First-principles data

Q: What does r²SCAN on HSE06 geometries give for interstitial Cr in zinc-blende SiGe (F-43m) (an ordered alloy, charge +1, spin 5/2, about Td symmetry, nucleus: Cr with 4 Si at 2.51 Å and 6 Ge at 2.81 to 2.82 Å, part of the defect and with the most spin) (remark: transition-metal guests' couplings missed their lab check; the orbital term is left out, and may be large; in a test radical the isotropic part was over 25% off the all-electron value)?
A: The Fermi contact hyperfine coupling of ⁵³Cr is 8.47 MHz and the b(⁵³Cr) (hyperfine convention A∥ = a_iso + 2b) is 0.00 MHz.

Task: estimate the r²SCAN on HSE06 geometries result for a Cr-on-Ge substitution in rutile GeO2 (P4_2/mnm) (charge -1, spin 3/2, about D2h symmetry, nucleus: Cr with 6 O at 1.94 to 1.97 Å, part of the defect and with the most spin) (remark: transition-metal guests' couplings missed their lab check; the orbital term is left out, and may be large; in a test radical the isotropic part was over 25% off the all-electron value).
Answer: Fermi contact hyperfine coupling of ⁵³Cr 27.7 MHz and b(⁵³Cr) (hyperfine convention A∥ = a_iso + 2b) 0.85 MHz

Task: estimate the hybrid DFT (HSE06) result for a Cr-on-Sn substitution in rutile O2Sn (P4_2/mnm) (charge 0, spin 1, about D2h symmetry, nucleus: Cr with 6 O at 1.93 to 1.96 Å, part of the defect and with the most spin) (remark: transition-metal guests' couplings missed their lab check; the orbital term is left out, and may be large).
Answer: Fermi contact hyperfine coupling of ⁵³Cr 29.3 MHz and b(⁵³Cr) (hyperfine convention A∥ = a_iso + 2b) -9.50 MHz